Task: estimate the DD-r²SCANH with spin-orbit coupling result for K2CuNbS4 (potassium copper niobium sulfide) (space group No. 70) (at the r2SCAN+rVV10 geometry).
Answer: calculated Eg 3.7 eV

Task: estimate the BLYP, Reuss's bound, as under hydrostatic pressure result for PdCrO2 (space group R-3m).
Answer: bulk modulus K 145 GPa